Task: estimate the r2SCAN with the gap of HSE06, with independent particles result for RuGaAl (space group Fdd2, #43) (gap: HSE06, wavelength: 430, period: 100, width: 30, height: 150).
Answer: film's refractive index n at 430 nm 3.88 and film's extinction coefficient k at 430 nm 2.13